Computed values

Within transition-state theory on RPBE//r2SCAN+rVV10, the reaction O-H* + Si(nPr)Cl3 → O-Si(nPr)Cl2* + HCl (first ligand exchange) on SiO$_2$(101) surface (α-cristobalite) bearing 4.9 OH/nm² as single silanols (1.63 nm² surface cell) (remark: r2SCAN+rVV10 missed its lab check on barriers; a higher saddle may lie on the way) is found to have a log10 of the rate of crossing the barrier in s⁻¹ (from the gas at 1 Torr, per free site, 100 °C) of -20.0, a log10 of the rate of crossing the barrier in s⁻¹ (from the gas at 1 Torr, per free site, 200 °C) of -16.0, a log10 of the rate of crossing the barrier in s⁻¹ (from the gas at 1 Torr, per free site, 300 °C) of -13.5 and a log10 of the rate of crossing the barrier in s⁻¹ (from the gas at 1 Torr, per free site, 400 °C) of -11.6.
Within r2SCAN-D4//ωB97X-D3(BJ), the gas-phase dissociative ionization e⁻ + MoCl3(OiPr) → MoCl3⁺ + OiPr + 2 e⁻ (remark: not checked against measurements) is found to have a thermochemical threshold energy at 0 K of 12.26 eV.
Within a collision-limit estimate on ωB97M(2)//PBE0-D3(BJ), the gas-phase reaction NbF5(py) → NbF5 + pyridine (py: pyridine) (remark: not checked against measurements) is found to have a log10 of an upper bound on the high-pressure rate constant in s⁻¹ (200 °C) of 3.9, a log10 of an upper bound on the high-pressure rate constant in s⁻¹ (300 °C) of 6.5 and a log10 of an upper bound on the high-pressure rate constant in s⁻¹ (400 °C) of 8.2.
Within r2SCAN, Mo_i in a-SiBCN:H (8% H) (charge q = 0, average of all cells) (remark: the glass is a bond-switching model; the guest binds to a flaw of the glass in some cells) is found to have a Bader charge of Mo (at the start of migration) of 1.25 e, a net spin moment (at the start of migration) of 0 μB, a distance from Mo to its nearest atom (at the start of migration) of 2.01 Å and a strain energy of the glass (at the start of migration) of 3.40 eV.
Within ωB97X-D3(BJ), gaseous ScCl2Br⁻ (doublet, anion of: bromodichloroscandium) is found to have a Hirshfeld charge on the Sc atom of 0.18 e, a Hirshfeld charge on each Cl atom of -0.39 e, a Hirshfeld charge on the Br atom of -0.39 e, a Hirshfeld spin population on the Sc atom of 0.95, a Hirshfeld spin population on each Cl atom of 0.02 and a Hirshfeld spin population on the Br atom of 0.02.
Within DD-r2SCAN, a $\mathrm{Ca_{i}}$ center in diamond cubic silicon (net spin moment: 0 μB for charge +2, 1 μB for charge +1) (remark: such barriers missed their lab check, and real ones can be far lower) is found to have a Marcus capture barrier (electron capture at charge +2) of 0.83 eV.
Within ωB97M-V on a saddle from the learned potential OrbMol-v2, the gas-phase oxidative addition IrCp(CO) + CH4 → IrH(CH3)Cp(CO) (remark: not checked against measurements; DFT didn't confirm this saddle; strong spin-orbit coupling is left out) is found to have a transition-state electronic energy relative to the separated reactants (singlet path, step 2 of 2) of -64.6 kJ/mol.
the decomposition CH$_2$CH* → CH$_2$C* + H* over Si-terminated IrSi(011), indexed with b < a < c was studied in harmonic transition-state theory on r2SCAN+rVV10//rev-vdW-DF2 (remark: the same calculation in rev-vdW-DF2 missed its lab check on barriers), where its log10 of the forward rate constant in s⁻¹ (200 °C) equals -1.0, its log10 of the forward rate constant in s⁻¹ (300 °C) equals 1.6, its log10 of the forward rate constant in s⁻¹ (400 °C) equals 3.4 and its log10 of the backward rate constant in s⁻¹ (300 °C, per site at unit coverages) equals 5.0.
Experiment gives Pt (Fm-3m) a mean surface energy of 2.28 J/m² (solid at melting point). The (557) facet of cubic Pt (platinum) (space group Fm-3m) (non-reconstructed, misoriented from the (111) plane) was studied in r2SCAN+rVV10 on rescaled PBEsol geometries (remark: not checked against measurements; run without spin, though a magnetic state lies lower), where its surface energy equals 2.1 J/m².
Within transition-state theory with Eckart tunneling on PBE0-D3(BJ)//ωB97X-D3(BJ), the bimolecular gas-phase addition step H$_2$ + VOCl$_3$ → VH(OH)Cl$_3$ (remark: not checked against measurements; may be far slower at low pressure) is found to have a log10 of the rate constant in cm³ molecule⁻¹ s⁻¹ (100 °C, high-pressure limit) of -36.8, a log10 of the rate constant in cm³ molecule⁻¹ s⁻¹ (200 °C, high-pressure limit) of -31.7, a log10 of the rate constant in cm³ molecule⁻¹ s⁻¹ (300 °C, high-pressure limit) of -28.4 and a log10 of the rate constant in cm³ molecule⁻¹ s⁻¹ (400 °C, high-pressure limit) of -25.9.
An O atom (bonded to 2 In and 2 Ga; 2.90 Å from the defect) at interstitial H (charge +1; as a hydroxyl; nearest metals Zn at 2.2 Å, Zn at 2.6 Å, In at 2.6 Å, In at 2.7 Å and In at 2.8 Å) in amorphous In-Ga-Zn oxide (In:Ga:Zn = 4:2:3) was studied in HSE06 on r2SCAN geometries (remark: such values missed their lab check; a learned potential made the glass), where its quadrupole coupling C_Q of ¹⁷O equals 3.90 MHz.
Within LDA, an AbA BcB-stacked MoS$_2$ bilayer at 0° twist (under -2% biaxial strain, stacking listed bottom to top, anions in uppercase) (remark: not checked against measurements) is found to have a valence band maximum relative to the vacuum above of -5.833 eV and a conduction band minimum relative to the vacuum above of -4.526 eV.